r2SCAN meta-GGA run on La8AsP2NS3 (C2/m, No. 12) finished: density = 5.428 g/cm³, mean distance to the nearest neighbour = 2.839 Å, lattice constant a = 14.42 Å, lattice constant b = 8.377 Å, lattice constant c = 8.377 Å, β of the conventional cell = 124.8 °
r2SCAN meta-GGA run on ordered Zr0.5Ti1.5Ge (Fmm2, No. 42) finished: density = 6.124 g/cm³, mean distance to the nearest neighbour = 2.663 Å, lattice constant a = 5.174 Å, lattice constant b = 9.045 Å, lattice constant c = 8.809 Å, mean distance from Zr to its 15 nearest neighbours = 3.091 Å
r2SCAN meta-GGA run on Pt2Co5Rh3Ni6 (C2, No. 5) finished: density = 11.59 g/cm³, mean distance to the nearest neighbour = 2.484 Å, lattice constant a = 5.150 Å, lattice constant b = 20.52 Å, lattice constant c = 4.464 Å, β of the conventional cell = 125.2 °
DFT (PBEsol) run on B4AsP3 (P-43m, No. 215) finished: density = 3.638 g/cm³, mean distance to the nearest neighbour = 1.977 Å, lattice constant a = 4.584 Å, mean distance from P to its 4 nearest neighbours = 1.968 Å, mean distance from As to its 4 nearest neighbours = 2.037 Å
r2SCAN+D3(BJ) run on ordered BiSbSe0.5Te2.5 (P2/m, No. 10) finished: density = 6.959 g/cm³, mean distance to the nearest neighbour = 3.025 Å, lattice constant a = 7.431 Å, lattice constant b = 4.293 Å, lattice constant c = 10.61 Å, β of the conventional cell = 103.5 °
HSE06 hybrid DFT run on KNa2H3Cl6 (C2/m, No. 12) finished: density = 1.605 g/cm³, mean distance to the nearest neighbour = 1.900 Å, lattice constant a = 7.775 Å, lattice constant b = 13.50 Å, lattice constant c = 6.475 Å, β of the conventional cell = 113.7 °
r2SCAN meta-GGA run on ZrW2 (P63/mmc, No. 194) finished: density = 13.71 g/cm³, mean distance to the nearest neighbour = 2.822 Å, lattice constant a = 5.428 Å, lattice constant c = 8.718 Å, mean distance from Zr to its 16 nearest neighbours = 3.198 Å; vs observed: ZrW2 (Cu2Mg type, Fd-3m): density = 14.31 g/cm³
r2SCAN meta-GGA run on Cs2Mg2Zn6AsP5 (Fmm2) finished: density = 4.300 g/cm³, mean distance to the nearest neighbour = 2.607 Å, lattice constant a = 8.194 Å, lattice constant b = 8.393 Å, lattice constant c = 21.03 Å, mean distance from As to its 4 nearest neighbours = 2.629 Å
r2SCAN meta-GGA run on Ti5MoSi2 (P-4m2, No. 115) finished: density = 5.336 g/cm³, mean distance to the nearest neighbour = 2.538 Å, lattice constant a = 4.953 Å, lattice constant c = 4.965 Å, mean distance from Ti to its 14 nearest neighbours = 2.883 Å
r2SCAN meta-GGA run on Ca6Ir6Al2Ga (Immm, No. 71) finished: density = 8.203 g/cm³, mean distance to the nearest neighbour = 2.713 Å, lattice constant a = 5.705 Å, lattice constant b = 9.020 Å, lattice constant c = 11.94 Å, mean distance from Ga to its 4 nearest neighbours = 2.540 Å
r2SCAN meta-GGA run on CdPbHg6Se8 (Pm, No. 6) finished: density = 7.279 g/cm³, mean distance to the nearest neighbour = 2.691 Å, lattice constant a = 7.249 Å, lattice constant b = 8.839 Å, lattice constant c = 7.672 Å, β of the conventional cell = 90.44 °
HSE06 hybrid DFT run on Mg4SnTe2Se3 (Cm) finished: density = 3.865 g/cm³, mean distance to the nearest neighbour = 2.635 Å, lattice constant a = 21.86 Å, lattice constant b = 4.411 Å, lattice constant c = 6.426 Å, β of the conventional cell = 100.9 °
r2SCAN meta-GGA run on CoRh2Pd12 (C2/m, No. 12) finished: density = 11.66 g/cm³, mean distance to the nearest neighbour = 2.707 Å, lattice constant a = 4.746 Å, lattice constant b = 8.221 Å, lattice constant c = 11.36 Å, β of the conventional cell = 97.96 °
DFT (PBEsol) run on La2Pd2Pt2AgGa3 (I212121, No. 24) finished: density = 10.32 g/cm³, mean distance to the nearest neighbour = 2.653 Å, mean distance from Pd to its 4 nearest neighbours = 2.570 Å, mean distance from Pt to its 4 nearest neighbours = 2.574 Å
r2SCAN meta-GGA run on Hf8Au2SiGeC4 (Imm2) finished: density = 12.77 g/cm³, mean distance to the nearest neighbour = 2.425 Å, lattice constant a = 3.289 Å, lattice constant b = 27.38 Å, lattice constant c = 5.693 Å, mean distance from Ge to its 6 nearest neighbours = 2.828 Å
r2SCAN meta-GGA run on Sc6GeTe5 (C2/m, No. 12) finished: density = 5.444 g/cm³, mean distance to the nearest neighbour = 2.773 Å, lattice constant a = 7.155 Å, lattice constant b = 12.40 Å, lattice constant c = 7.151 Å, β of the conventional cell = 109.5 °
r2SCAN+D3(BJ) run on TiZr2TaSe8 (C2/m, No. 12) finished: density = 6.097 g/cm³, mean distance to the nearest neighbour = 2.597 Å, lattice constant a = 13.88 Å, lattice constant b = 3.642 Å, lattice constant c = 12.66 Å, β of the conventional cell = 117.4 °
HSE06 hybrid DFT run on BaPb2Zr3O9 (C2, No. 5) finished: density = 7.298 g/cm³, mean distance to the nearest neighbour = 2.135 Å, lattice constant a = 10.21 Å, lattice constant b = 5.986 Å, lattice constant c = 7.219 Å, β of the conventional cell = 90.12 °
r2SCAN meta-GGA run on ScPdSn (P-62m, No. 189) finished: density = 7.663 g/cm³, mean distance to the nearest neighbour = 2.802 Å, lattice constant a = 7.497 Å, lattice constant c = 3.607 Å, mean distance from Pd to its 9 nearest neighbours = 2.847 Å; vs observed: a = 7.471, c = 3.62 Å (Fe2P type)
DFT (PBEsol) run on In9GaSnPb (Pmm2, No. 25) finished: density = 7.739 g/cm³, mean distance to the nearest neighbour = 3.164 Å, lattice constant a = 4.784 Å, lattice constant b = 5.041 Å, lattice constant c = 12.71 Å, mean distance from Sn to its 12 nearest neighbours = 3.331 Å
r2SCAN meta-GGA run on Cu3AgZn2Sn2S8 (P1, No. 1) finished: density = 4.636 g/cm³, mean distance to the nearest neighbour = 2.314 Å, lattice constant a = 6.400 Å, lattice constant b = 6.718 Å, lattice constant c = 7.691 Å, mean distance from Cu to its 4 nearest neighbours = 2.305 Å
r2SCAN meta-GGA run on ordered V3As0.5P0.5 (Pm-3, No. 200) finished: density = 6.757 g/cm³, mean distance to the nearest neighbour = 2.363 Å, mean distance from P to its 12 nearest neighbours = 2.594 Å, mean distance from As to its 12 nearest neighbours = 2.615 Å
r2SCAN meta-GGA run on ordered Ta0.5Nb1.5Ru (Amm2, No. 38) finished: density = 11.09 g/cm³, mean distance to the nearest neighbour = 2.747 Å, lattice constant a = 4.525 Å, lattice constant b = 4.518 Å, lattice constant c = 9.699 Å, mean distance from Ta to its 14 nearest neighbours = 2.967 Å
HSE06 hybrid DFT run on Ba2Sr3Ta4O15 (P3m1, No. 156) finished: density = 7.544 g/cm³, mean distance to the nearest neighbour = 2.066 Å, lattice constant a = 5.714 Å, lattice constant c = 11.69 Å, mean distance from Ba to its 9 nearest neighbours = 2.825 Å, mean distance from Sr to its 9 nearest neighbours = 2.779 Å